When triclinic tetrathiafulvalene (C₆H₄S₄) (at 0.5 GPa) is calculated with HSE12, the theoretical band-gap energy is 2.89 eV.